hybrid DFT (HSE06) predicts that the C-vacancy pair (C<sub>O</sub>–V<sub>O</sub>) in ferroelectric orthorhombic hafnia (charge +3, spin 1/2, on the O site with 3 Hf at a mean 2.10 Å and the O site with 4 Hf at a mean 2.18 Å, about C1 symmetry, nucleus: Hf with 7 O at 2.03 to 2.26 Å, 4.72 Å from the atom with the most spin) (remark: the electron may be partly the host's own) has a net spin within the atom's Voronoi cell of 0.005 electrons and an atomic d spin population ρ<sub>d</sub> (PAW sphere) of 0.004 electrons.
optB86b-vdW predicts that a bilayer of ZrSSe (S-Zr-Se from the bottom) in AbC BaC stacking (sites labeled bottom to top, uppercase for anions and lowercase for cations) (remark: not checked against measurements) has a valence band edge referenced to the upper vacuum level of -5.965 eV and a CBM energy referenced to the top-surface vacuum level of -5.406 eV.
DFT (r2SCAN) predicts that the RuAl(110)/O-terminated α-quartz SiO<sub>2</sub>(0001) coincidence interface with Mo substituted on Al sites (most energetically favourable site, 1 impurity atom per 1.26 nm², cell matching 10:6, misorientation 0°, strain on SiO<sub>2</sub> 1.1%/-1%) (remark: an idealized interface, with no sites tried inside the SiO2; the partner has distorted; may not be fully relaxed; the host has moments that may be an artifact; the interface was relaxed in a higher electronic state) has a nearest Ru neighbor distance of the Mo solute of 2.43 Å, a nearest Al neighbor distance of the Mo solute of 2.90 Å, a Q<sub>Bader</sub>(Mo solute) of 0.80 e and a Voronoi volume V<sub>V</sub> of solute Mo of 14.7 Å³.
harmonic transition-state theory on RPBE//rev-vdW-DF2 predicts that decomposition of RuCl4* to RuCl3* + Cl* on Ru/Si-terminated RuSi(110) in the CsCl structure type, preloaded with 6.2 Cl/nm² (0.97 nm² cell) (remark: the surface itself rearranges; the layer rearranges into a higher form than its reference, and a lower one may exist; an adsorbed state may be short-lived; the saddle has no imaginary mode on a rigid slab; the search may have missed a lower arrangement of the layer; may be too fast, as any rise to the separated fragments isn't counted; the reactant is unbound in this method, so this means little) has a log10(k<sub>f</sub>/s⁻¹) at 200 °C of 13.0, a log10(k<sub>f</sub>/s⁻¹) at 300 °C of 13.1 and a log10(k<sub>f</sub>/s⁻¹) at 400 °C of 13.1.
r²SCAN+rVV10 gives Pd substituting for Cd (Pd<sub>Cd</sub>) in wurtzite cadmium sulphide (space group P6<sub>3</sub>mc, no. 186) (remark: the spin is unsure) an unpaired electron count at charge +1 of 3, an unpaired electron count at charge 0 of 2, an unpaired electron count at charge -1 of 1, a Pd site-projected magnetic moment inside the PAW augmentation sphere, defect charge +1 of 1.15 μ_B, a Pd site-projected magnetic moment inside the PAW augmentation sphere, defect charge 0 of 1.00 μ_B and a Pd site-projected magnetic moment inside the PAW augmentation sphere, defect charge -1 of 0.60 μ_B.
RPBE gives diffusion of the interstitial B along the (112)[1-10] symmetric tilt grain boundary in C11b WSi2 (remark: not checked against measurements) a segregation energy of the defect from the WSi<sub>2</sub> lattice interior (negative = trapped at the boundary) of -1.88 eV.
CCSD(T)//ωB97X-D3(BJ) gives the gas-phase dissociation Hdmamp → (CH3)2NCHC(CH3)2OH + H (parent molecule: 1-dimethylamino-2-methyl-2-propanol) (remark: not checked against measurements) a bond dissociation energy (BDE) at 0 K of 3.94 eV.
hybrid DFT (HSE06) predicts that F on N's site with added H near the interface of Al2O3 on GaN(0001) (6.2 Å into the GaN from interface 1, the Ga face, (0001), of GaN against Al2O3) (remark: one site in one model; its depth differs with its charge; this method missed its lab check) has a Fermi-contact term A<sub>iso</sub> for Ga-69, atom of highest spin density, q = +2 of 1909.4 MHz.